Calculated properties

Q: What does GGA-PBEsol give for the silver tantalum niobium oxide Ag2TaNbO6 (space group No. 146) (biaxial ε∥ = +3.6%, (0001) plane)?
A: The energy relative to the unstrained cell is 20.30 meV/atom and the mean in-plane stress, positive in tension is 7.396 GPa.

Q: What does SevenNet-l3i5 (machine-learned potential) give for Cu2Mn2AsPb (space group P4mm) (remark: without LO-TO splitting)?
A: The highest zone-center phonon frequency is 201 cm⁻¹.

Q: What does PW91 give for copper gallium oxide (space group No. 156) (remark: doubtful: it includes the strain energy of another functional's geometry)?
A: The formation energy is -1.02 eV per atom.

Task: estimate the GGA-PBE result for ordered Ta0.5Nb0.5W (space group No. 6).
Answer: density of states within about 0.4 eV of the Fermi level 0.711 states/eV per atom and energy relative to the P2/m order -3.747 meV/atom